Simulation summary

CaAg4O3 [P1, no. 1] was studied in r²SCAN, where its average volume per atom equals 16 Å^3/atom.